Calculated properties

Task: estimate the r2SCAN+rVV10 result for tetragonal MoSn7Mg8Cu16Te32 in I-42m, #121.
Answer: volumetric mass density 5.50 g/cm^3 and cohesive energy 3.32 eV/atom

Q: What does r2SCAN meta-GGA give for Y2IrGe2 in C2/m?
A: The volumetric mass density is 8.26 g/cm^3, the energy relative to the most stable decomposition products is -9 meV per atom, the cohesive energy is 5.64 eV/atom and the electronic DOS g(E_F) is 0.39 per eV per atom.

Task: estimate the r2SCAN meta-GGA result for Sc2TeS2 in Fddd.
Answer: volumetric mass density 3.83 g/cm^3, energy relative to the most stable decomposition products 38 meV per atom and cohesive energy 5.15 eV/atom

Task: estimate the r2SCAN meta-GGA result for orthorhombic ZrIr2Si in Cmcm, #63.
Answer: volumetric mass density 13.48 g/cm^3, energy relative to the most stable decomposition products 35 meV per atom, cohesive energy 7.16 eV/atom and electronic DOS g(E_F) 0.56 per eV per atom

Task: estimate the r2SCAN+U result for orthorhombic VBa3O6 in Cmc21, #36.
Answer: volumetric mass density 4.69 g/cm^3 and energy relative to the most stable decomposition products 99 meV per atom

Q: What does r2SCAN meta-GGA give for L12 Ir3Nb?
A: The volumetric mass density is 18.75 g/cm^3, the energy relative to the most stable decomposition products is 9 meV per atom, the cohesive energy is 7.63 eV/atom and the electronic DOS g(E_F) is 0.31 per eV per atom.
In the lab, it shows a density of 18.8 g/cm³ (L12).

Q: What does r2SCAN+rVV10 give for monoclinic Pr3AsS5Cl2 in Cc, #9?
A: The volumetric mass density is 4.54 g/cm^3 and the energy relative to the most stable decomposition products is -19 meV per atom.

Task: estimate the r2SCAN+rVV10 result for orthorhombic IrMnY in Pnma, #62.
Answer: volumetric mass density 9.73 g/cm^3, energy relative to the most stable decomposition products -59 meV per atom, cohesive energy 5.83 eV/atom and electronic DOS g(E_F) 0.43 per eV per atom

Q: What does r2SCAN meta-GGA give for Rb2Tl2PbO6 in C2/m?
A: The volumetric mass density is 7.40 g/cm^3, the energy relative to the most stable decomposition products is -8 meV per atom and the cohesive energy is 3.45 eV/atom.

Task: estimate the r2SCAN meta-GGA result for ScTi2N3 in C2/m.
Answer: volumetric mass density 5.05 g/cm^3, energy relative to the most stable decomposition products 8 meV per atom, cohesive energy 6.64 eV/atom and electronic DOS g(E_F) 0.36 per eV per atom

Q: What does r2SCAN+rVV10 give for Ba3Cd2In3 in Cmcm?
A: The volumetric mass density is 6.04 g/cm^3, the energy relative to the most stable decomposition products is 38 meV per atom, the cohesive energy is 2.67 eV/atom and the electronic DOS g(E_F) is 0.78 per eV per atom.

Task: estimate the r2SCAN meta-GGA result for monoclinic SnCdCu2Te3Se in Cm, #8.
Answer: volumetric mass density 5.92 g/cm^3, energy relative to the most stable decomposition products 23 meV per atom and cohesive energy 2.99 eV/atom